Simulation summary

## WSi$_{2}$(112) surface reaction W(CH$_{3}$)$_{6}$* → W(CH$_{2}$)(CH$_{3}$)$_{5}$* + H* (tetragonal structure, Si-terminated slab, 14.5 at./nm² of preadsorbed Si), supercell area of 1.24 nm²
r2SCAN+rVV10//rev-vdW-DF2 results
remark: the same calculation in rev-vdW-DF2 missed its lab check on clean surfaces' barriers; the search may have missed a lower arrangement of the layer; a lower path, on which other bonds change too, may exist; the barrier may be too low, as DFT didn't follow the whole path; it binds differently on the clean surface; the clean surface's value is doubtful
ΔE$_{TS}$ relative to the clean surface (gas-phase reference for both): 1.28 eV

## vacuum-separated HfO$_{2}$ (001) slab containing 6 cation planes and constructed from the non-centrosymmetric orthorhombic structure (space group Pca2_1), polar along c, 1×2 in-plane supercell, 2 ion pairs adsorbed (OH⁻ on the positive side, H⁺ on the negative side), 2 substitutional lutetium on hafnium sites and 1 oxygen vacancy per 52 Å² supercell, dopants in the cation plane nearest the negative polar surface
r2SCAN+rVV10 results
remark: not checked against measurements; sensitive to the arrangement of H; the k-mesh can miss a band edge; 4f levels left out
IP on the negative side of the polarization: 6.57 eV
E$_{vac}$ − E$_{CBM}$ at the positive polar face: 2.37 eV
electron affinity of the negative polar surface: 2.23 eV
theoretical energy gap (counting any surface states): 4.3 eV

## bare siloxane-terminated α-quartz SiO$_{2}$(0001), reaction ZrCl4 → ZrCl3* + Cl* (dissociative adsorption), cell area 1.44 nm²
HSE06-D3(BJ)//r2SCAN+rVV10 results
remark: another bond may react more easily; may be largely strain; one edge is a state of the slab's back
theoretical post-reaction bandgap of the thin slab with surface states included and the products still adsorbed: 5.69 eV

## B3 aluminum phosphide, germanium at the phosphorus position, charge state -1
PBEsol (partly with r2SCAN force constants) + T-matrix results
remark: not checked against measurements; the defect's scattering is probably a little low; a charged defect's resonance can depend on the cell's size
minimum resonant phonon-scattering frequency, sharp or broad, from the phase shifts δ(ω): 2.8 THz

## NiSi2 [Fm-3m], V on Ni's site, rich limits set by the pure elements or spontaneous vacancies, ignoring other compounds
PBEsol on r2SCAN geometries results
remark: not checked against measurements
defect formation energy of dissolved V, Ni-rich chemical potentials, bulk V reference: 1.38 eV
defect formation energy of dissolved V, Si-rich chemical potentials, bulk V reference: 0.03 eV

## a-GaZnO (Ga:Zn = 2:1), Ga atom (bonded to 4 O; 3.76 Å from the defect) at interstitial H (charge -1; as H on metal; nearest metals Ga at 1.7 Å, Ga at 1.8 Å, Zn at 2.7 Å, Zn at 3.0 Å and Ga at 3.1 Å)
r²SCAN results
remark: such values missed their lab check; a learned potential made the glass; usually not the lowest form at this charge
⁷¹Ga quadrupolar coupling constant C_Q: -18.3 MHz
quadrupole asymmetry parameter η: 0.74

## Au [Fm-3m], interstitial He at the intrinsic stacking fault on (111), relative to its lowest site in the bulk
RPBE on rescaled r2SCAN geometries (VASP) results
remark: not checked against measurements
relative energy of the site adjacent to 4 gold atoms at a distance of 0.3 Å from the middle of the fault: -0.161 eV

## AlH(CH$_{3}$)$_{2}$* + CuCl* → AlH(CH$_{3}$)$_{2}$Cl* + Cu* step on the (101) facet of θ-phase CuAl$_{2}$ with Al/Cu termination
harmonic transition-state theory on rev-vdW-DF2 results
remark: this method missed its lab check on barriers; further bonds break past the saddle
log10 of the forward reaction rate per site in s⁻¹ at unit coverages and 200 °C: 10.3
log10 of the forward reaction rate per site in s⁻¹ at unit coverages and 300 °C: 10.7
log10 of the forward reaction rate per site in s⁻¹ at unit coverages and 400 °C: 10.9

## C-type yttrium oxide, tin at the yttrium position, charge 0, spin 1/2, on the Y site with 6 O at a mean 2.28 Å, about S6 symmetry, nucleus: Sn with 6 O at 2.27 to 2.28 Å, part of the defect and with the most spin
PBEsol on HSE06 geometries results
remark: this charge is never the stable one
net unpaired spin inside the atomic Voronoi polyhedron: 0.296 electrons

## diamond-cubic germanium [Fd-3m, no. 227], defect pair of a substitutional sulfur atom and a substitutional gallium atom, at the measured lattice, charge 0, spin 1/2, about C3v symmetry, nucleus: Ge with 4 Ge at 2.45 Å, 6.11 Å from the atom with the most spin, mean of 6 alike
PBEsol on HSE06 geometries results
remark: the cell is far too small for this state; sensitive to the k-mesh; the isotropic part lacks core polarization
a$_{iso}$(⁷³Ge): -16.6 MHz
b(⁷³Ge) (hyperfine tensor with A∥ = a + 2b): -0.33 MHz

## amorphous In-Ga-Zn oxide (In:Ga:Zn = 2:1:3), Zn atom (bonded to 4 O; 3.78 Å from the defect) at interstitial H (charge -1; as a hydroxyl; nearest metals Zn at 2.1 Å, Zn at 2.3 Å, Zn at 2.4 Å, In at 2.5 Å and In at 2.7 Å)
r²SCAN results
remark: such values missed their lab check; a learned potential made the glass; the structure isn't a minimum in HSE06; metals trap two of the electrons, and in HSE06 such forms are almost never as stable as charge +1; includes a lasting rearrangement of the glass
C_Q (e²qQ/h) of ⁶⁷Zn: 21.8 MHz
quadrupole asymmetry parameter η: 0.88

## the reaction Al(N(CH3)2)(CH3)2* → Al(CH3)2* + N(CH3)2* on Al-terminated D023-ZrAl3(110)
harmonic transition-state theory on RPBE//rev-vdW-DF2 results
log10(k$_{1}$/s⁻¹), forward step, T = 200 °C: 4.3
log10(k$_{1}$/s⁻¹), forward step, T = 300 °C: 5.9
log10(k$_{1}$/s⁻¹), forward step, T = 400 °C: 7.1
log10 of the site-normalized backward rate constant in s⁻¹ at unit coverages, 300 °C: 2.8
log10 of the reaction probability per incident gas molecule at 300 °C: -7.3

## S at the Σ3 (112)[1-10] symmetric tilt grain boundary of bcc W, ground-state solute position, one solute per 0.74 nm² of boundary
r²SCAN results
solute-to-nearest-W distance for the S solute: 2.45 Å
Bader charge on the S solute atom: -1.06 e
sulfur solute atomic volume from Voronoi analysis: 15.7 Å³

## hexagonal lanthanum oxide, iron at the lanthanum position, total magnetic moment 5 μB for q = 0 and 4 μB for q = -1
r²SCAN results
remark: the carrier changes its orbital on the way; one vibration describes it poorly; from an extrapolated curve; such barriers missed their lab check, and real ones can be far lower
electron capture barrier E$_{b}$ (classical, CCD, initial charge state q = 0): 0.03 eV

## pristine (-111) facet of m-HfO$_{2}$, one impact of a neutral 50 eV Ar atom, incident at 75° from the normal, on a line that passes 0.52 Å from O at the top and 1.84 Å from Hf 0.9 Å below the top, slab at 0 K, at the moment of the greatest force on the projectile
r2SCAN molecular dynamics results
remark: one trajectory, not a mean
force F exerted on the projectile: 31.4 eV/Å
distance between the projectile and the nearest O atom: 1.46 Å
depth of the incident particle beneath the highest host atom (negative when above): -0.90 Å
E$_{kin}$ of the projectile: 28.26 eV

## wurtzite beryllium oxide [P6$_{3}$mc, no. 186], defect pair of a missing beryllium atom and lithium at the beryllium position, most stable geometry for each charge state
HSE results
remark: the pair may not be bound; not checked against measurements
change in charged-state formation energy at E$_{F}$ = VBM, q = -2, hydrostatic ΔV/V = -1.5%: 195 meV
change in charged-state formation energy at E$_{F}$ = VBM, q = -2, hydrostatic ΔV/V = +1.5%: -202 meV
change in defect formation energy at -2% biaxial strain in the (001) plane for charge state -2, with the Fermi level at the VBM: 530 meV
change in defect formation energy at +2% biaxial strain in the (001) plane for charge state -2, with the Fermi level at the VBM: -825 meV
change in defect formation energy at -1% strain under uniaxial stress along [100] for charge state -2, most favorable orientation, Fermi level at the VBM: 114 meV
change in defect formation energy at +1% strain under uniaxial stress along [100] for charge state -2, most favorable orientation, Fermi level at the VBM: -157 meV

## hexagonal MoTe$_{2}$ (2H, P63/mmc) with 6.25% N occupancy of the Te site (1.6×10²¹ N atoms/cm³), periodically doped bulk layered solid, neutral dopants, cell held at the pristine r2SCAN+rVV10 size and shape, no spin-orbit interaction
HSE06 on r2SCAN+rVV10 geometries results
remark: not checked against measurements
theoretical centroid of the second-lowest in-gap impurity band, measured from the valence band maximum: 1.51 eV
theoretical bottom of impurity band 2 in the band gap, counted from lowest, above the valence-band edge: 1.10 eV
theoretical upper band edge of the 2nd-lowest gap impurity band above the VB edge: 1.64 eV
filling fraction of the second-lowest in-gap impurity band: 0.0 %
fraction on the nitrogen atom of the second-lowest impurity band in the gap: 0.0 %
N neighbor projection of the second-lowest in-gap impurity band: 79 %

## clean NiAl(110) surface, ordered monolayer of the thiol C10H5F17S (R-SH → RS* + ½ H2, R = 1H,1H,2H,2H-perfluorodecyl), molecules packed at 3.46 per nm², 2 to a cell
BEEF-vdW on rev-vdW-DF2 geometries results
remark: this kind of calculation missed its lab check; such changes were mostly too negative
work-function modification Δϕ due to the coating: 0.16 eV

## Pd-doped Al(111) (one substitutional dopant, site 2.4 Å below the surface)
BEEF-vdW on rescaled rev-vdW-DF2 geometries results
remark: the same calculation in rev-vdW-DF2 missed its lab check on pure metals
substitutional formation energy E$_{form}$ (Pd supplied by solid palladium, Al removed to solid aluminum): -1.37 eV
E$_{segr}$ from a like site at 4.7 Å depth to this site (negative if exothermic): 0.03 eV

## amorphous In-Ga-Zn oxide (In:Ga:Zn = 1:3:2), O atom (bonded to 1 Ga and 3 Zn; 3.95 Å from the defect) at an O vacancy holding one H (charge +1; as H on metal; the missing O was bonded to 2 Ga and 1 Zn; nearest metals Ga at 1.8 Å, Zn at 2.0 Å, Ga at 2.8 Å, Zn at 3.3 Å and Ga at 3.5 Å)
r²SCAN results
remark: such values missed their lab check; a learned potential made the glass; includes a lasting rearrangement of the glass
¹⁷O C_Q: -1.83 MHz
quadrupole asymmetry parameter η: 0.71

## rearranged form of bare β-Si3N4(0001), after adsorbing 5.3 Cl per nm², reaction 1/2 Cl2(g) → Cl(surface), 1.50 nm² cell
RPBE//r2SCAN+rVV10 results
remark: not checked against measurements; a rebuilt layer, which a real surface needn't reach; its edge-sharing tetrahedra may be unusually reactive
cumulative average reaction energy up to this coverage, starting from zero: -1.81 eV
avg. reaction energy, initial coverage 4.0 nm⁻², final coverage as stated: -1.46 eV

## regular Al-O bond in the near-interface region of Al$_{2}$O$_{3}$ on the (001) surface of Ge, 0.9 Å into the amorphous Al2O3 from interface 1, the upper (001) face of Ge against Al2O3, total charge 0, reaction: Al-O + H2O → Al-OH + H-O
r2SCAN+rVV10 results
remark: one path at one site in one model; an end point may not be fully relaxed; the end is hardly a minimum; not checked against measurements
ΔE$_{FS}$ vs. neutral site + H$_{2}$O(g): -0.08 eV

## cubic indium oxide, iridium at the indium position, 6-coordinate In site, mean In–O bond length 2.18 Å, spin-only moments 3 μB (charge +3) and 2 μB (charge +2)
DD-r2SCAN results
remark: the host also self-traps holes; such values missed their lab check
vertical valence-band-to-defect transition energy, initial charge +3: 1.46 eV

## aqueous-phase deprotonation [Mn(C$_{2}$H$_{8}$N$_{2}$)(H$_{2}$O)$_{4}$]²⁺ → [Mn(C$_{2}$H$_{8}$N$_{2}$)(OH)(H$_{2}$O)$_{2}$]⁺ + H⁺ + H$_{2}$O, ligand, in any protonation state: ethylenediamine
ωB97M-V/SMD//B3LYP-D4 with no outer waters and a literature proton hydration energy results
remark: this method missed its lab check; the method's mean absolute error on like measurements is 4.1 log units
negative base-10 logarithm of the acid dissociation constant at 25 °C: 10.1
standard reaction free energy ΔG° at 25 °C: 57.8 kJ/mol

## diamond (carbon), defect pair of a lattice vacancy and a substitutional aluminum atom, charge 0, spin 1/2, about Cs symmetry, nucleus: C with 4 C at 1.53 to 1.54 Å, 2.45 Å from the atom with the most spin, mean of 4 alike
HSE results
isotropic HFCC for ¹³C: 13.6 MHz
¹³C anisotropic hyperfine parameter b (A∥ = a + 2b): 3.30 MHz
net unpaired spin inside the atomic Voronoi polyhedron: 0.023 electrons
local s-channel spin population (PAW-sphere projection): 0.002 electrons
integrated p spin density inside the atomic PAW sphere: 0.017 electrons

## ZB gallium arsenide, defect pair of a missing gallium atom and tellurium at the arsenic position, total magnetic moment 2 μB for q = 0 and 1 μB for q = -1
r²SCAN results
remark: the carrier changes its orbital on the way; depends on the cell's size; from an extrapolated curve; such barriers missed their lab check, and real ones can be far lower
classical hole capture barrier at charge -1 from the configuration coordinate diagram: 0.07 eV

## an As vacancy with added O near the interface of Al2O3 on As-terminated GaAs(001), 0.7 Å into the GaAs from interface 1, the upper As-terminated (001) face of GaAs against Al2O3
TASK results
remark: one site in one model; the same calculation in HSE06 missed its lab check
ε(+1/-1) − E$_{VBM}$, GaAs: 0.38 eV

## glassy Ga$_{2}$O$_{3}$, O atom (bonded to 3 Ga; 3.09 Å from the defect) at an O vacancy (charge 0; the missing O was bonded to 3 Ga; nearest metals Ga at 1.4 Å, Ga at 1.5 Å, Ga at 2.8 Å, Ga at 3.2 Å and Ga at 3.3 Å)
LAK on r2SCAN geometries results
remark: such values missed their lab check; a learned potential made the glass
¹⁷O C_Q: 5.36 MHz

## amorphous Ga-Zn oxide (Ga:Zn = 5:1), Ga atom (bonded to 4 O at 1.80 to 1.89 Å), defect-free, quenched sample 3
r2SCAN with semicore states results
remark: such values missed their lab check; a learned potential made the glass
⁷¹Ga quadrupolar coupling constant C_Q: -12.1 MHz

## alpha-Al2O3 [R-3c], Ge on Al's site next to Zn on Al's site, charge -1, spin 1/2, about C3 symmetry, nucleus: Al with 6 O at 1.85 to 2.00 Å, 3.56 Å from the atom with the most spin, mean of 3 alike
PBEsol on HSE06 geometries results
remark: this charge is never the stable one; the isotropic part lacks core polarization
isotropic ²⁷Al HFCC: 5.98 MHz
²⁷Al anisotropic hyperfine constant b (A∥ = a + 2b): 0.71 MHz

## O vacancy with added N near the amorphous SiO$_{2}$/amorphous InGaZnO$_{4}$ interface, z = 1.3 Å into amorphous InGaZnO$_{4}$, with z = 0 at interface 1
HISS results
remark: one site in one model; a metastable level in HSE06; the passivant doesn't stay bonded at the defect; includes a wider rearrangement of the stack; an unsure charge correction; the same calculation in HSE06 missed its lab check
(+5/+4) charge transition level above the a-InGaZnO$_{4}$ VBM: 2.42 eV

## activated complex through which WO$_{2}$(C$_{2}$H$_{5}$)Cl and Zn(C$_{2}$H$_{5}$)$_{2}$ exchange ligands in the gas phase to form WO$_{2}$(C$_{2}$H$_{5}$)$_{2}$ and Zn(C$_{2}$H$_{5}$)Cl, S = 0 pathway
ωB97X-D3(BJ) results
breaking W–Cl bond length: 2.40 Å
Mayer bond order for the W-Cl bond being cleaved: 0.90
breaking Zn–C bond length: 2.84 Å
Mayer bond order for the Zn-C bond being cleaved: 0.08
length of the developing tungsten–carbon bond: 2.19 Å
Mayer bond index for the forming W-C bond: 0.94